Formula	Case	Theory	Remark	Quadrupole coupling C_Q of ⁶⁷Zn [MHz]
a-In–Ga–Zn–O with cation ratio In:Ga:Zn = 1:2:1	Zn atom (bonded to 5 O; 3.79 Å from the defect) at an O vacancy holding one H (charge -1; as H on metal; the missing O was bonded to 1 In and 2 Ga; nearest metals Ga at 1.9 Å, In at 2.0 Å, Ga at 2.5 Å, Zn at 2.7 Å and In at 3.1 Å)	LAK on r2SCAN geometries	such values missed their lab check; a learned potential made the glass; metals trap two of the electrons, and in HSE06 such forms are almost never as stable as charge +1; includes a lasting rearrangement of the glass	-12.3